Calculations on cubic antiperovskite Fe3ZnC (under biaxial strain of +1.6% in the (001) plane, other dimensions fixed) with LDA yield a magnetic moment of 0.8 μB/atom. With PBE+U, we obtain for Rb3Fe2F7 (space group I4/mmm) a magnetic moment of 0.0 μB/atom.